Compound & System & Method & Remark & Result \\
\hline
a free-standing (010) film of 5 cation layers cut from antipolar orthorhombic (Pbca) Hf0.5Zr0.5O2 & indexed on a 10.0 × 5.2 × 5.1 Å cell, Hf and Zr in alternate planes, bare & LDA on r2SCAN+rVV10 geometries & not checked against measurements & surface energy σ (mean of both faces) 1.93 J/m^2; total energy relative to the bulk m-phase (P21/c) 637.9 meV per cation; parent bulk phase energy with the monoclinic (P21/c) bulk set to zero 26.8 meV per cation; absolute difference in E_vac between the top and bottom surfaces 0.80 eV \\
free-standing (101) slab of monoclinic (P21/c) ZrO2 with 12 cation layers & bare & PBEsol on r2SCAN+rVV10 geometries & not checked against measurements & surface energy σ (mean of both faces) 1.61 J/m^2; total energy relative to the bulk m-phase (P21/c) 348.1 meV per cation; absolute difference in E_vac between the top and bottom surfaces 0.01 eV \\
free-standing (-111) slab of monoclinic (P21/c) HfO2 with 5 cation layers & with 1 × (O added as a peroxide) on each face per 44 Å² cell & r2SCAN on r2SCAN+rVV10 geometries & not checked against measurements & surface energy σ (mean of both faces, relative to the crystal and free O2 at 0 K) 1.37 J/m^2; formation energy relative to monoclinic P21/c bulk and gas-phase O2 at 0 K 371.6 meV per cation; adsorption energy per O atom as peroxide, relative to the bare film and O2 (negative if favorable) 0.283 eV; absolute difference in E_vac between the top and bottom surfaces 0.00 eV \\